clean rutile TiO₂(110) surface, etch step SF6(g) → F (on 1 Ti) + SF5 (on 1 O) (SF6 breaking its S-F bond), simulation cell with a 1.15 nm² cross-section parallel to the surface / r2SCAN+rVV10 (remark: its electronic state is in doubt; sensitive to the slab's thickness; the saddle may be that of another motion) / q_Bader(Ti, reacting atom) at the TS: 2.40 e / q_Bader(O, reacting atom) at the TS: -1.05 e / q_Bader(S, reacting atom) at the TS: 3.45 e / q_Bader(F, reacting atom) at the TS: -0.62 e